formula  space group  system  functional  remark  electron affinity [eV]
orthorhombic Zn2CdTe3(100) surface  Cmc21, no. 36  19.7 Å film  r2SCAN+rVV10  -  3.53
monoclinic ordered HfS1.5Se0.5  Pm, no. 6  2D slab, 3 layers  GAM  doubtful  4.88
K2ZrF6  C2/c  (010) surface, 11.4 Å film  r2SCAN+SOC  -  1.16
monoclinic Cu2CdSiSe3Te(010) surface  Cm, no. 8  12.3 Å film  DFT (PBEsol)  -  4.19
monoclinic SrTa2O6(010) surface  C2/m, no. 12  5.8 Å film  HSEsol  -  2.07
RbAuBr4  P21/c  (001) surface, 4.4 Å film  sX-LDA  -  5.30
orthorhombic Rb2PdSSe(100) surface  Cmc21, no. 36  7.4 Å film  r2SCAN+D3(BJ)-ATM  -  1.99
tetragonal Ca3SnSe4(110) surface  P4/mmm, no. 123  8.8 Å film  DFT-LDA  -  3.18